First-principles data

Formula; Functional; Remark; Hole barrier [eV]
Ta₀.₇Ga₀.₃O₂.₂/4H-SiC stack; r2SCAN with hybrid band edges; a learned potential made the glass; 2.376